Q: What does DD-r²SCAN give for a Ge_Al center in alpha-aluminum oxide in R-3c (ground-state structure at each charge state q) (remark: not checked against measurements)?
A: The min eig(Pij), elastic dipole tensor, q = -1, EF − E_VBM = 0 (positive for expansion) is 8.9 eV, the intermediate principal value of the force dipole tensor (elastic dipole, positive for dilation of the crystal) in the -1 charge state, EF at the valence band top is 27.6 eV and the maximum eigenvalue of the elastic dipole tensor Pij for q = -1 and EF = E_VBM (positive = expansive) is 27.6 eV.

Q: What does binary-encounter-Bethe (BEB) theory on Hartree-Fock orbitals with an ωB97M-V threshold give for gaseous Mo(NtBu)Br2 (name: dibromo(tert-butylimido)molybdenum) (remark: not checked against measurements; Hartree-Fock's electronic state may differ from DFT's)?
A: The total electron-impact ionization cross section at 10 eV is 0.193 Å², the total electron-impact ionization cross section at 12 eV is 1.02 Å², the total electron-impact ionization cross section at 15 eV is 3.70 Å², the total electron-impact ionization cross section at 20 eV is 9.14 Å², the total electron-impact ionization cross section at 30 eV is 16.6 Å² and the total electron-impact ionization cross section at 50 eV is 22.5 Å².

Q: What does transition-state theory on RPBE//r²SCAN+rVV10 give for the reaction SiHCl3(g) → SiHCl2* + Cl* (dissociative adsorption; SiHCl2 goes to the Ge atom and Cl to the Si atom) at the two atoms of one dimer (bare Ge and bare Si) on otherwise H-passivated Ge(001)-2×1 surface (2.56 nm² supercell) (remark: r2SCAN+rVV10 missed its lab check on barriers)?
A: The log10(rate/s⁻¹) per free site from the gas at 1 Torr, 300 °C is -4.6, the log10(rate/s⁻¹) per free site from the gas at 1 Torr, 400 °C is -3.7 and the log10(rate/s⁻¹) per free site from the gas at 1 Torr, 500 °C is -3.1.

Q: What does ωB97M(2)//PBE0-D3(BJ) give for the gas-phase reaction GaH2(tBu) → GaH3 + Me2C=CH2 (remark: not checked against measurements)?
A: The ΔH(298 K) of reaction is 83.8 kJ mol⁻¹.

Q: What does rev-vdW-DF2//r²SCAN+rVV10 give for the reaction O-SiMe3* + ZrCp(NMe2)3 → O-Zr(C5H5)(NMe2)2* + SiMe3(NMe2) (inhibitor's displacement; following O-H* + SiMe3(NMe2) → O-SiMe3* + HNMe2; the grafted Si is bonded to one O of the surface) on hydroxylated α-cristobalite SiO2(101) with 4.9 single silanols per nm² (1.63 nm² supercell) (remark: not checked against measurements; a lower path may exist; includes a rearrangement after desorption)?
A: The overall activation energy, largest rise from any state to a later one, with desorption included is 2.27 eV.

Task: estimate the transition-state theory on rev-vdW-DF2//r²SCAN+rVV10 (no better than guessing on published processes) result for the initial uptake of bis(ethylcyclopentadienyl)ruthenium after the inhibitor butylphosphonic acid (100 Pa; a layer with a one-molecule gap in each cell wherever it stays) on clean Ru(0001) compared with amorphous HfO2 with an OH density of 6.7 nm⁻² (10 Pa precursor partial pressure) (remark: this method missed its lab check on sticking probabilities; first steps on ideal surfaces, not a film's selectivity; one patch of a glass that a learned potential made; this approach missed its lab check on selectivity; uptake on HfO2 is rough; uptake on Ru(0001) is rough).
Answer: log10 of the Ru(0001)/HfO2 uptake rate ratio at 150 °C -6.0 and log10 of the Ru(0001)/HfO2 uptake rate ratio at 250 °C -4.8

Task: estimate the optB88-vdW//r²SCAN+rVV10 result for the reaction RuO4 → RuO3* + O* at a full inhibitor layer of pyrrole (bound by pyrrole → C4H4N* + ½ H2; 4.0 per nm²), less one molecule per cell, on Cu (111), bare (surface cell area 1.48 nm²) (remark: not checked against measurements).
Answer: transition-state energy referenced to the reactants at infinite separation -1.71 eV, energy barrier with respect to the adsorbed state 1.05 eV and inhibitor-induced shift in transition-state energy (inhibited minus uninhibited surface, each at its best site) 0.18 eV

Q: What does RPBE on r²SCAN+rVV10 geometries give for free-standing monolayer 1H-MoS2 at 6% biaxial tension with two S vacancies, one in each face and as close as possible, plus one adsorbed Ru atom (remark: the same calculation in r2SCAN+rVV10 missed its lab check)?
A: The E_bind at the most favourable binding site, free-atom reference, positive when bound is 5.70 eV, the ETS − E_free atom for penetration through the sheet is -4.94 eV, the energy at the global minimum site vs. adatom on the pristine sheet is -3.12 eV and the energy relative to an adatom on the pristine sheet at the transition state for passing through is -2.36 eV.

Task: estimate the scalar-relativistic r²SCAN result for an isolated neutral K–Hf atom pair (lowest of the calculated electronic states).
Answer: E(HOMO) at a distance of 2.2 Å -2.51 eV, E(HOMO) at a distance of 2.4 Å -2.43 eV, E(HOMO) at a distance of 2.6 Å -2.33 eV, E(HOMO) at a distance of 2.8 Å -2.24 eV and E(HOMO) at a distance of 3 Å -2.16 eV

Q: What does rev-vdW-DF2//r²SCAN+rVV10 give for the reaction Mo(NMe2)4 → Mo(NMe2)3* + NMe2* (Mo(NMe2)4 = tetrakis(dimethylamido)molybdenum) at a full inhibitor layer of aniline (bound by aniline → C6H6N* + ½ H2; 2.0 per nm²) on W (110), bare (surface cell area 1.48 nm²) (remark: not checked against measurements; a product has no bond to the surface, and might desorb)?
A: The reaction energy with the products still adsorbed, referenced to the separated reactants is 0.22 eV.

Q: What does LAK on r²SCAN geometries give for a Zn atom (bonded to 4 O at 1.91 to 2.11 Å) in amorphous 2:3:1 indium-gallium-zinc oxide (quenched sample no. 2, free of defects) (remark: such values missed their lab check; a learned potential made the glass)?
A: The electric quadrupole interaction constant C_Q(⁶⁷Zn) is 15.8 MHz.

Q: What does B2GP-PLYP-D3(BJ)//ωB97X-D3(BJ) give for the gas-phase dipolar dissociation e⁻ + Ni(C2H4)(CO)3 → Ni(CO)3⁻ + C2H4⁺ + e⁻ (remark: not checked against measurements; spin-contaminated)?
A: The thermochemical threshold at 0 K is 10.50 eV.

Q: What does LAK on r²SCAN geometries give for a Zn atom (bonded to 4 O; to 5 O without the defect; 2.58 Å from the defect) at an O vacancy (charge +2; the missing O was bonded to 1 In and 3 Zn; nearest metals Zn at 2.0 Å, Zn at 2.1 Å, In at 2.3 Å, Zn at 2.6 Å and In at 3.2 Å) in amorphous form of InGaZnO4 (remark: such values missed their lab check; a learned potential made the glass)?
A: The electric quadrupole interaction constant C_Q(⁶⁷Zn) is -15.3 MHz.

Q: What does r2SCAN meta-GGA give for a Ga atom (bonded to 5 O; to 4 O without the defect; 2.48 Å from the defect) at interstitial H (charge +1; as a hydroxyl; nearest metals Ga at 2.4 Å, Ga at 2.5 Å, Zn at 2.8 Å, Zn at 2.9 Å and Zn at 3.3 Å) in amorphous Ga-Zn oxide (Ga:Zn = 2:1) (remark: such values missed their lab check; a learned potential made the glass; includes a lasting rearrangement of the glass)?
A: The ⁷¹Ga quadrupole coupling C_Q (eQV_zz/h) is -23.5 MHz and the quadrupole asymmetry parameter η is 0.67.

Q: What does a mean-field microkinetic model on rev-vdW-DF2 (worse than guessing on published processes) give for Mo thermal ALD on Mo(110) with MoBr4 as the precursor and B2H6 as the co-reactant (doses: 10 Pa for 2 s then 100 Pa for 10 s, with 5 s purges) (remark: this model missed its lab check; no growth of Mo, with solid MoB2 favoured; that may be false, as this functional puts deposition too far uphill)?
A: The net growth per cycle (GPC) of Mo at 100 °C is 0.00 atoms/nm².

Q: What does ωB97M-V/SMD//B3LYP-D4 give for the third transition state in the aqueous cleavage of the Si-O bond of Si(NH2)(OH)2-OSiH3 (a cluster model of silicon oxynitride) by H3PO4 (3 further explicit waters, etchant at 1 mol/L, associative path; at this point: Si-O breaks)?
A: The Si-O Wiberg bond order (bond to the leaving group) is 0.18, the charge of the central Si in Knizia's intrinsic atomic orbital scheme is 1.90 e and the IAO partial charge of the leaving oxygen atom is -0.88 e.

Q: What does r2SCAN meta-GGA give for Fe on C's site in 4H-SiC in P63mc (on the 2a site with 4 Si neighbours at a mean 1.89 Å)?
A: The Q_Bader(Fe), q = +3 is 0.06 e, the Q_Bader(Fe), q = +2 is -0.56 e, the Q_Bader(Fe), q = +1 is -0.85 e, the Q_Bader(Fe), q = 0 is -1.23 e and the Q_Bader(Fe), q = -2 is -0.93 e.

Task: estimate the r2SCAN meta-GGA result for an In atom (bonded to 5 O; 3.76 Å from the defect) at an O vacancy holding two H (charge 0; as two H on metals; the missing O was bonded to 1 In, 1 Ga and 2 Zn; nearest metals In at 1.9 Å, Ga at 2.0 Å, Zn at 2.1 Å, Zn at 2.2 Å and Zn at 3.6 Å) in amorphous 2:1:1 indium-gallium-zinc oxide (remark: not checked against measurements; a learned potential made the glass; with the core hole its sign may differ).
Answer: initial-state In 1s core-level binding energy shift relative to the In average in the defect-free film 0.38 eV and initial-state In 1s core-level binding energy shift relative to the same atom in the defect-free structure 0.14 eV

Q: What does r²SCAN ΔSCF on r²SCAN+rVV10 geometries give for a Cl atom (in Cl2Hf; bonded to Hf) of the adsorbed product of the step O-H* + O-HfCl3* → (O)2HfCl2* + HCl (earlier: HfCl4 binds at O-H and loses Cl as HCl) on hydroxylated monoclinic HfO2(-111), with 2.3 terminal OH and 2.3 bridging OH per nm² (coverage 0.76 per nm²) (remark: not checked against measurements; the product may have lower forms)?
A: The Cl 2p3/2 CLS vs. Hf-bonded Cl in gas-phase HfCl4 is -1.88 eV, the Cl 2p3/2 binding-energy shift excluding final-state relaxation, relative to Cl bound to Hf in gaseous HfCl4 is -1.01 eV and the core-hole screening part of the Cl 2p3/2 CLS relative to Cl bonded to Hf in an isolated HfCl4 molecule is -0.87 eV.

Q: What does DD-RSH-CAM give for a Si_Ga center in cubic gallium phosphide (remark: this method missed its lab check)?
A: The max. stable charge state q is 1 e and the minimum stable charge state is 0.00 e.

Task: estimate the r²SCAN+rVV10 result for wz-GaN with a cation-site La concentration of 16.7% ((0001) thin film under +1% biaxial strain, one quasirandom Ga40La8N48 supercell).
Answer: unit-cell volume per cation site 25.66 Å3, lattice parameter ratio c/a 1.582, mean wurtzite u value 0.3831 and half the trace of the in-plane stress tensor (tensile positive) 3.1 GPa

Task: estimate the r²SCAN+rVV10 result for a freestanding (101)-oriented tetragonal ZrO2 (P42/nmc) thin film with a thickness of 8 cation layers (both surfaces with 4 × (2 F in place of one O) per 45 Å² cell each, indexed to a 3.6 Å × 3.6 Å × 5.2 Å cell) (remark: not checked against measurements).
Answer: E_rel of the parent crystal (reference: bulk monoclinic P21/c) 60.9 meV per cation

Q: What does r²SCAN+rVV10 give for a single Co adatom on the Co(0001) surface (before reaction with the surface) (remark: this method missed its lab check)?
A: The binding energy relative to the free atom (positive = bound) is 3.95 eV.

Q: What does HSE06 (relaxed in HSE06) give for an O vacancy in amorphous In-Ga-Zn oxide (In:Ga:Zn = 1:3:6) (remark: a learned potential made the glass; not checked against measurements; the RPA puts such levels lower in energy; some of its traps are shallow in r2SCAN, and may ionise in a larger cell)?
A: The standard deviation of the (+2/0) charge transition level over sites is 0.32 eV, the σ of ε(+2/0) over sites, after any downhill hop at each charge is 0.30 eV and the standard deviation over sites of the +2/0 transition level, both charges at one site is 0.30 eV.

Task: estimate the r2SCAN meta-GGA result for polar orthorhombic (Pca21) ZrO2 with Gd on 6.25% of the cation sites and compensating vacancies on 1.56% of the O sites (clamped to the polar phase's (001) plane at +3% biaxial strain, in its own lowest orientation, one quasi-random Zr30Gd2O63 cell) (remark: not checked against measurements; 4f levels left out).
Answer: computed band gap (counting any defect levels) 3.97 eV

Q: What does r²SCAN-D4//ωB97X-D3(BJ) give for the gas-phase DEA reaction InF2(NH2) + e⁻ → InF(NH2) + F⁻ (remark: not checked against measurements)?
A: The thermochemical threshold at 0 K is 1.23 eV.

Task: estimate the transition-state theory on ωB97M(2)//PBE0-D3(BJ) result for the gas-phase reaction PdCp(allyl) + H2O → Pd(allyl)(OH) + CpH (remark: not checked against measurements; the saddle lies below the separated products; the barrier from the reactants' complex may be much higher).
Answer: log10(k_obs/s⁻¹) under pseudo-first-order conditions, 100 Pa co-reactant, 200 °C -7.7, log10(k_obs/s⁻¹) under pseudo-first-order conditions, 100 Pa co-reactant, 300 °C -5.2 and log10(k_obs/s⁻¹) under pseudo-first-order conditions, 100 Pa co-reactant, 400 °C -4.1

Task: estimate the HSE06 hybrid DFT result for a vacancy of As in zinc-blende GaAs in F-43m (in its lowest form at each charge).
Answer: hydrostatic strain-induced shift in formation energy for charge state q = +1 at ΔV/V = -1.5%, with EF at the valence band maximum -55 meV, hydrostatic strain-induced shift in formation energy for charge state q = +1 at ΔV/V = +1.5%, with EF at the valence band maximum 39 meV, formation energy relative to the unstrained crystal at -2% biaxial strain in the (001) plane, most stable orientation, defect charge +1, Fermi energy at the valence band edge -143 meV, formation energy relative to the unstrained crystal at +2% biaxial strain in the (001) plane, most stable orientation, defect charge +1, Fermi energy at the valence band edge 119 meV, strain-induced shift in formation energy for the lowest-energy defect orientation, uniaxial stress along [110], -1% strain, q = +1, EF = E_VBM -44 meV and strain-induced shift in formation energy for the lowest-energy defect orientation, uniaxial stress along [110], +1% strain, q = +1, EF = E_VBM 14 meV

Q: What does r²SCAN+rVV10 give for the polar Pca2₁ phase of HfO2 with 6.25 cat.% Y and compensating vacancies on 1.56% of O sites ((001) layer strained biaxially by -3%, random alloy modelled by a single Hf30Y2O63 SQS, no domain walls, long axis as 1 and polarization direction as 3, fluorite taken as the nonpolar reference) (remark: not checked against measurements)?
A: The elastic stiffness constant C44 is 97 GPa, the elastic stiffness constant C55 is 101 GPa and the elastic stiffness constant C66 is 148 GPa.

Q: What does RPBE give for a single Ru adatom on one layer of pseudomorphic Pd on Ru(0001) (remark: not checked against measurements; the added element's arrangement is assumed)?
A: The hopping barrier along the easiest diffusion direction is 0.113 eV.

Q: What does ωB97M-V/SMD//B3LYP-D4 give for Si–C bond cleavage in the SiC or SiCO cluster model SiF3-CH(SiH3)2 by HF2⁻ in aqueous solution (3 added explicit waters, c(etchant) = 1 mol/L, along the associative path) (remark: this method missed its lab check; the change with temperature is unreliable)?
A: The Gibbs free energy barrier at 80 °C (largest rise from the reactants or any preceding minimum) is 104.5 kJ mol⁻¹ and the log10 of the Eyring rate constant per bond (s⁻¹) at 80 °C and 1 M etchant is -2.6.

Q: What does PBE0-D3(BJ)//ωB97X-D3(BJ) give for the gas-phase DEA reaction CClBrI + e⁻ → CClI + Br⁻ (remark: not checked against measurements)?
A: The thermochemical threshold at 0 K is -0.68 eV.